Calculated properties

Calculations on a single F-for-O substitution in a low-density model of amorphous InGaZnO$_{4}$ at 5.53 g/cm³ (at an O site originally bonded to Zn at 1.82 Å, Ga at 1.90 Å, In at 2.21 Å, In at 2.49 Å, Fermi level at the conduction band minimum, against ½F2 and ½O2) with DD-PBE0 (remark: a learned potential made the glass; not checked against measurements; one site in one model) yield an E$_{f}$ (q = +1) of 0.43 eV.
With rev-vdW-DF2, we obtain for CH$_{3}$C(C)CCH$_{3}$ on the (0001) surface of ruthenium (remark: this method missed its lab check) an E$_{f}$ (vs. CH$_{4}$(g), H$_{2}$(g)) of 3.42 eV.
With RPBE//rev-vdW-DF2, we obtain for CHNH$_{2}$ adsorbed on the Si-terminated (10-11) surface of hexagonal MoSi$_{2}$ (remark: the same calculation in rev-vdW-DF2 missed its lab check) a formation energy relative to CH$_{4}$(g), NH$_{3}$(g) and H$_{2}$(g) of 1.67 eV.
Calculations on H(ads) on Ir(111) predosed with F to 13.6 atoms per nm² (1.03 nm² cell) with r2SCAN+rVV10//rev-vdW-DF2 (remark: the same calculation in rev-vdW-DF2 missed its lab check on clean surfaces) yield a formation energy w.r.t. H$_{2}$ gas of -0.55 eV and a change in E$_{ads}$ with respect to the pristine surface (positive = less strongly bound) of 0.07 eV.